First-principles data

At the LAK on r2SCAN geometries level, an O atom (bonded to 1 In, 2 Ga and 1 Zn; 3.51 Å from the defect) at interstitial H (charge -1; as H on metal; nearest metals In at 1.8 Å, Zn at 2.0 Å, Zn at 2.5 Å, Ga at 3.2 Å and Zn at 3.2 Å) in InGaZnO4 (amorphous, quench rate = 270 K/ps) (remark: such values missed their lab check; a learned potential made the glass; usually not the lowest form at this charge; includes a lasting rearrangement of the glass) shows an oxygen-17 quadrupolar coupling C_Q of 2.59 MHz.